| formula | symmetry | case | theory | remark | result |
|---|---|---|---|---|---|
| alpha-GaBr2 | - | (001)-oriented surface, 10.0 Å slab | DFT (r2SCAN) | - | surface energy 0.05 J/m2 |
| Ga2Se5 | C2/m, #12 | ultrathin sheet, 2 monolayers | r2SCAN+D3(BJ) | - | ionization energy 5.53 eV |
| Ba2Pd6GeAs | R-3m, #166 | neutral As-on-Pd antisite defect, pure-element reservoirs, 30-atom supercell | DFT (r2SCAN) | - | defect formation energy 0.54 eV |
| Nb2WTiO8 | Cmmm, #65 | - | DFT (r2SCAN) | - | lattice constant a 6.773 Å; lattice constant b 6.878 Å; lattice constant c 5.835 Å; density 6.665 g/cm³; mean distance to the nearest neighbour 1.951 Å; shortest distance between two atoms 1.903 Å |
| Nb4VC5 | C2/m, #12 | (110)-oriented surface, 8.8 Å slab | DFT (r2SCAN) | - | mean distance to the nearest neighbour 2.066 Å; distance between the film's outermost nuclei 7.946 Å; shortest distance between two atoms 1.889 Å |
| Ti4SnBiN2 | P-6m2, #187 | Fe at the Bi position, 1 out of 4 | DFT (r2SCAN) | - | lattice constant a 3.169 Å; lattice constant c 13.44 Å; mean distance from the doped site to its 12 nearest neighbours 3.048 Å; change in volume per atom -2.542 % |
| TaNb2W4Cr | C2/m, #12 | - | DFT (r2SCAN) | - | lattice constant a 7.788 Å; lattice constant b 4.507 Å; lattice constant c 7.767 Å; density 14.91 g/cm³; mean distance to the nearest neighbour 2.664 Å; mean distance from Nb to its 14 nearest neighbours 2.961 Å |
| ScSbSe3 | - | Pb at the Sb position in a sheet, 1 out of 4 | DFT-PBEsol | doubtful | work function 5.77 eV |
| Sc2TiNbGe2 | P-4m2, #115 | (001)-oriented surface, 14.6 Å slab | r2SCAN+SOC | - | density of states within about 0.2 eV of the Fermi level 0.582 states/eV per atom |
| TaMnIrRh | I-4m2, #119 | - | PBEsol+DMFT | - | largest lasting moment of a d shell in the paramagnet 3.022 μB; largest instantaneous moment of a d shell 3.324 μB |
| AuBi2Sb | R-3m | - | SevenNet-l3i5 (machine-learned potential) | - | volume 29.2 Å³/atom |
| Y6N5F | C2/m, #12 | - | DFT-PBEsol | - | lowest optical phonon at the zone centre (negative if imaginary) 153.7 cm⁻¹ |
| LiNbRhIn | F-43m, #216 | - | DFT (r2SCAN) | - | volume 15.7 Å³/atom |
| W5Mo4 | C2/m, #12 | (100)-oriented surface, 14.1 Å slab | hybrid DFT (HSE06) | doubtful: it includes the strain energy of another functional's geometry | surface energy 4.38 J/m2 |
| Mg3VO4 | Cmmm, #65 | Ta at the vanadium position, 1 out of 4 | RS-DDH | - | computed widest gap near the Fermi level 1.449 eV; computed gap between filled and empty levels 1.449 eV; net spin moment of the cell 0.000 μB; largest spin moment on one atom 2.352 μB |
| Ti5MnIr6 | P2/m, #10 | vanadium at the Ti position (next to 8 Ir and 4 Ti), 1 out of 10 | hybrid DFT (HSE06) | not the ground state | density of states within about 0.4 eV of the Fermi level 0.276 states/eV per atom; spin polarisation near the Fermi level 4.63 %; net spin moment of the cell 11.07 μB; largest spin moment on one atom 4.264 μB |